First-principles data

Q: What does r2SCAN+rVV10 give for MgIn2SnAs4 (I-42m)?
A: The ab-plane hole mass is 0.50 m_e and the hole effective mass along c is 0.48 m_e.

Task: estimate the r2SCAN+U result for Sn2MoO6 (P42/mnm).
Answer: ab-plane hole mass 4.0 m_e and hole effective mass along c 39 m_e

Q: What does r2SCAN give for Cu1 Se3 Sr1 Tb1 (Cmcm, no. 63)?
A: The effective mass of holes in the a direction is 0.60 m_e, the hole effective mass along c is 0.85 m_e and the hole mass along the b-axis is 1.8 m_e.

Task: estimate the r2SCAN+rVV10 result for Cl5 Na1 Rb2 Sr1 (Cmc2$_{1}$, no. 36).
Answer: hole effective mass along c 12 m_e and effective mass of holes in the a direction 13 m_e

Q: What does r2SCAN give for P4 V1 (C2/c, no. 15)?
A: The hole effective mass at 5° from the c axis is 0.50 m_e, the hole mass 5° off the bc-plane normal is 1.4 m_e and the hole mass along the b-axis is 2.1 m_e.

Q: What does r2SCAN+rVV10 give for RbTlCdO2 (C2/m)?
A: The hole mass along an axis tilted 27° from [101] is 1.2 m_e, the hole mass along the b-axis is 3.3 m_e and the hole mass along an axis tilted 19° from [10−1] is 6.9 m_e.

Task: estimate the r2SCAN result for CaBeTeO5 (C2/c).
Answer: hole mass 11° off the bc-plane normal 2.0 m_e, hole mass along the b-axis 2.2 m_e and hole effective mass at 11° from the c axis 5.1 m_e

Task: estimate the r2SCAN+rVV10 result for Ce2 K3 Se6 Ti1 (C2/m, no. 12).
Answer: effective mass of holes in the a direction 42 m_e and hole mass along the b-axis 46 m_e

Task: estimate the r2SCAN+rVV10 result for C5H4LiNO3S (P-1, #2).
Answer: hole mass along an axis tilted 13° from [101] 15 m_e and hole mass along an axis tilted 23° from [10−1] 30 m_e

Task: estimate the r2SCAN result for Li2 Se3 Ti1 (C2/m, no. 12).
Answer: hole mass 2° off the a-axis 0.31 m_e, hole mass along the b-axis 0.37 m_e and hole mass 2° off the ab-plane normal 3.4 m_e

Task: estimate the r2SCAN+rVV10 result for Br4 Ca1 In1 Na1 (Imma, no. 74).
Answer: hole mass along the b-axis 0.81 m_e, effective mass of holes in the a direction 1.3 m_e and hole effective mass along c 7.6 m_e

Task: estimate the r2SCAN+rVV10 result for Mn3PtS8 (R-3m).
Answer: ab-plane hole mass 1.7 m_e and hole effective mass along c 0.84 m_e

Q: What does r2SCAN give for scheelite-type DyNbO$_{4}$?
A: The ab-plane hole mass is 2.4 m_e and the hole effective mass along c is 4.1 m_e.

Task: estimate the r2SCAN result for Ce1 Cu2 Gd1 O2 S2 (P4mm, no. 99).
Answer: ab-plane hole mass 16 m_e

Task: estimate the r2SCAN result for Ca2 S4 Si1 (Ama2, no. 40).
Answer: effective mass of holes in the a direction 0.92 m_e, hole mass along the b-axis 1.2 m_e and hole effective mass along c 2.4 m_e

Q: What does r2SCAN+rVV10 give for Tl5Nb2S4Br9 (Immm)?
A: The effective mass of holes in the a direction is 0.95 m_e, the hole effective mass along c is 15 m_e and the hole mass along the b-axis is 38 m_e.